We ran optB88-vdW on monoclinic ordered MoSe1.5Te0.5 (No. 8) and found that its density of states within about 0.4 eV of the Fermi level is 0.309 states/eV per atom.
When ScPd3 (Pm-3m) (on the lattice of CmPd3) is calculated with v2-sregTM, the density of states within about 0.4 eV of the Fermi level is 0.716 states/eV per atom.
When tetragonal Mn2Rh5Cu (No. 139) (P = 16 GPa) is calculated with PBEsol (remark: not the ground state), the density of states within about 0.4 eV of the Fermi level is 1.176 states/eV per atom and the largest spin moment on one atom is 2.673 μB.
When tetragonal Sn4Ta4TeSe3 (No. 107) is calculated with HSE06+D3(BJ), the density of states within about 0.4 eV of the Fermi level is 0.385 states/eV per atom.
When Co2AgCu (R-3m) (spins parallel) is calculated with r2SCAN, the density of states within about 0.4 eV of the Fermi level is 0.608 states/eV per atom, the spin polarisation near the Fermi level is -54.24 % and the largest spin moment on one atom is 1.914 μB.
When orthorhombic V2Ga3Si (No. 43) is calculated with r2SCAN-L, the density of states within about 0.4 eV of the Fermi level is 0.669 states/eV per atom.
We ran SG4 on tetragonal Ta5Zn3 (No. 140) (remark: doubtful: the average over energy may be far from the value at the Fermi level itself, and can even change the other way) and found that its density of states within about 0.4 eV of the Fermi level is 0.766 states/eV per atom.
When orthorhombic Sc8AsPBi6 (No. 71) (under biaxial strain of +1% in the (100) plane) is calculated with r2SCAN, the density of states within about 0.4 eV of the Fermi level is 0.218 states/eV per atom, the energy relative to the unstrained cell is 1.911 meV/atom and the mean in-plane stress, positive in tension is 1.285 GPa.
We ran PBEsol on orthorhombic WTi2IrO8 (No. 35) (under uniaxial strain of +1.5% in the [001] direction, other dimensions fixed) and found that its density of states within about 0.4 eV of the Fermi level is 0.226 states/eV per atom, its energy relative to the unstrained cell is 2.510 meV/atom and its uniaxial stress, positive in tension is 5.366 GPa.
We ran PBEsol on orthorhombic LaIn2O4 (No. 63) and found that its density of states within about 0.4 eV of the Fermi level is 0.237 states/eV per atom, its shear modulus (Hill average) is 43.58 GPa, its Young's modulus (Hill average) is 118.1 GPa, its Poisson's ratio (Hill average) is 0.355, its longitudinal speed of sound in a polycrystal is 5.183 km/s and its transverse speed of sound in a polycrystal is 2.454 km/s.
We ran LDA on ZrMnPt2 (I-4m2) (spins up-up-down) and found that its density of states within about 0.4 eV of the Fermi level is 0.685 states/eV per atom, its spin polarisation near the Fermi level is -7.97 %, its largest spin moment on one atom is 3.128 μB and its energy relative to the parallel start is 74.58 meV per Mn atom.
When hexagonal BaYSi4 (No. 191) is calculated with r2SCAN, the density of states within about 0.4 eV of the Fermi level is 0.446 states/eV per atom.